With HSE06, we obtain for a F–H defect pair (F_O–H_i) in HZO (space group Pc, monoclinic) (polar orthorhombic phase, Hf and Zr in alternate (001) planes, charge -1, spin 1/2, on the O site with 1 Hf and 2 Zr at a mean 2.11 Å, about C1 symmetry, nucleus: Zr with 1 H at 2.04 Å, 6 O at 2.06 to 2.55 Å and 1 F at 2.50 Å, 3.51 Å from the atom with the most spin) (remark: hardly checked against measurements for such a metal; this charge is never the stable one; the orbital term is left out, and may be large; the isotropic part lacks core polarization) a Zr-91 spin-dipolar hyperfine constant A_dip (A∥ = A_iso + 2A_dip) of -7.33 MHz.

With DD-PBE0 on HSE06 geometries, we obtain for a Cl dopant on an O site (Cl_O) in monoclinic zirconium oxide (charge 0, spin 1/2, on the O site with 3 Zr at a mean 2.09 Å, about C1 symmetry, nucleus: Zr with 7 O at 2.06 to 2.30 Å, 5.58 Å from the atom with the most spin) (remark: hardly checked against measurements for such a metal; the orbital term is left out, and may be large; the isotropic part lacks core polarization) a Zr-91 spin-dipolar hyperfine constant A_dip (A∥ = A_iso + 2A_dip) of 0.32 MHz.

With DD-PBE0 on HSE06 geometries, we obtain for a vacancy on the O sublattice (V_O) in zircon (ZrSiO4) (charge -1, spin 1/2, about Cs symmetry, nucleus: Zr with 7 O at 2.11 to 2.29 Å, 3.56 Å from the atom with the most spin) (remark: hardly checked against measurements for such a metal; the orbital term is left out, and may be large; the isotropic part lacks core polarization) a Zr-91 spin-dipolar hyperfine constant A_dip (A∥ = A_iso + 2A_dip) of 0.58 MHz.